Simulation summary

[PBEsol] ZnRh2Mo [Pmmm]: incompressibility = 243 GPa
[PBEsol] Ga2AlInPSb3 [Cm]: incompressibility = 55 GPa